DFT results

| crystal | symmetry | system | functional | remark | result |
|---|---|---|---|---|---|
| rhombohedral Pt<sub>4</sub>Au<sub>3</sub> | No. 166 | Pd<sub>Pt</sub> center (site 1 of 2), 6.25% Pd doping | PBEsol | - | DOS near E<sub>F</sub> (about ±0.4 eV) 0.962 states/eV per atom |
| orthorhombic Ca<sub>2</sub>CdAsBi | No. 36 | (010) slab, 8.1 Å slab | r2SCAN | - | ionization energy 3.1 eV |
| trigonal UPdIn | No. 157 | v<sub>In</sub><sup>0</sup> center, supercell size: 27 atoms | HSE03 | - | DOS near E<sub>F</sub> (about ±0.4 eV) 0.614 states/eV per atom; spin polarization near E<sub>F</sub> 14.55 %; total magnetization of the cell 23.19 μB; maximum local spin moment 2.215 μB |
| monoclinic Sb<sub>6</sub>SeTe<sub>8</sub> | No. 12 | - | rev-vdW-DF2 | doubtful: it includes the strain energy of another functional's geometry | ΔE<sub>f</sub> -0.1 eV per atom |
| tetragonal Y<sub>2</sub>CoNiB<sub>2</sub>N<sub>2</sub> | No. 115 | B<sub>N</sub><sup>0</sup> center, supercell size: 32 atoms | r²SCAN+rVV10 | - | DOS near E<sub>F</sub> (about ±0.4 eV) 0.267 states/eV per atom |
| cubic ferrous oxide | No. 225 | - | PBEsol | - | magnetization M 2.0 Bohr magnetons per atom |
| tetragonal ZrCoNiZn | No. 119 | - | SevenNet-0 (machine-learned potential) | doubtful | V/N 14 A^3/atom |
| tetragonal TiWMo2Si8 | P4/mmm, no. 123 | neutral vacant Ti site (Va_Ti), 48-atom cell | r2SCAN | - | mean radial displacement of the defect's first coordination shell (positive outward) -0.031 Å; greatest distance moved by any host atom 0.047 Å |